Crystal; Space group; Method; Result
Ca2Pd3Sn2; R3m; DFT-r2SCAN; "orbital-resolved DOS at E_F for Ca 3d (eV⁻¹ per Ca atom) 0.34; orbital-resolved DOS at E_F for Pd 4d (eV⁻¹ per Pd atom) 0.35; orbital-resolved DOS at E_F for Sn 5s (eV⁻¹ per Sn atom) 0.048; orbital-resolved DOS at E_F for Sn 5p (eV⁻¹ per Sn atom) 0.90"
Ba2SrPd2; Immm; DFT-r2SCAN; "electric field gradient (EFG) V_zz at barium nuclei 1.96 ×10²¹ V/m²; EFG asymmetry (Ba) 0.66; Ba quadrupolar coupling magnitude 11.2 MHz; max. NQR freq. (Ba) 5.99 MHz; electric field gradient (EFG) V_zz at strontium nuclei 10.7 ×10²¹ V/m²; EFG asymmetry (Sr) 0.19"
Mg6AgZn2; P-3m1; DFT-r2SCAN; "interband imaginary permittivity ε″ at 0.5 eV 90; interband imaginary permittivity ε″ at 0.75 eV 56; interband imaginary permittivity ε″ at 1 eV 96; interband imaginary permittivity ε″ at 1.25 eV 63; interband imaginary permittivity ε″ at 1.5 eV 33; interband imaginary permittivity ε″ at 2 eV 18"
Hf4GaC2Te; P-6m2; DFT-r2SCAN; "perceptual lightness L* 73; color coordinate a* 3; CIE 1976 b* coordinate 6; C* 7"
Cs4SrSn3Se9; R3; r2SCAN+rVV10; 15 component of the elastic stiffness tensor in Voigt notation -1.3 GPa
Ce(SO4)2·4H2O; Fddd; DFT-HSE06; calculated electronic band gap 2.70 eV
ordered ScRh2Ge0.5Si0.5; Amm2; DFT-r2SCAN; "orbital-resolved DOS at E_F for Sc 3d (eV⁻¹ per Sc atom) 0.38; orbital-resolved DOS at E_F for Rh 4d (eV⁻¹ per Rh atom) 0.44; orbital-resolved DOS at E_F for Ge 4s (eV⁻¹ per Ge atom) 0.040; orbital-resolved DOS at E_F for Ge 4p (eV⁻¹ per Ge atom) 0.25; orbital-resolved DOS at E_F for Si 3p (eV⁻¹ per Si atom) 0.24"
CaScOsO6; P-31c; DFT-r2SCAN; "number of 3d electrons per scandium atom in filled states 1.2; Sc 3d-band center vs. E_F (occupied states) -4.10 eV; number of 5d electrons per osmium atom in filled states 4.8; Os 5d-band center vs. E_F (occupied states) -6.49 eV; number of 2p electrons per oxygen atom in filled states 4.9; O 2p-band center vs. E_F (occupied states) -3.68 eV"